Pd₂Al₃ in P3̄m1, Ni2Al3-type (D5₁₃), relaxed shear on (0001) along [1̄21̄0] / DFT-r2SCAN (remark: the indices depend on the axes' setting, which may be turned 180° about c from the usual one) / relative change in shear-plane spacing at 18.4% shear strain: -1.4 % / relative change in shear-plane spacing at 18.8% shear strain: -1.5 % / relative change in shear-plane spacing at 19.2% shear strain: -1.9 % / relative change in shear-plane spacing at 21% shear strain: -6.8 %
surface-hydroxylated m-HfO₂(1̄11) (2.3 OH_t and 2.3 OH_br per nm²), surface O atom (bonded to 3 Hf, and to Zr of the adsorbate; 1.5 Å below the adsorbate-free surface's top heavy atom) beside the adsorbed product of the step O-H* + O-Zr(NMe2)3* → (O)2Zr(NMe2)2* + HNMe2 (earlier: Zr(NMe2)4 binds at O-H and loses NMe2 as HNMe2), surface concentration Γ = 0.76 nm⁻² / HSE06 ΔSCF on r2SCAN+rVV10 geometries (remark: its lab check passed, but had no case like this; the product may have lower forms) / O 1s core-level binding energy (CLBE, from the surface's pre-adsorption vacuum level, aligned to one measured peak): 535.29 eV / O 1s BE shift from the substrate signal: 0.09 eV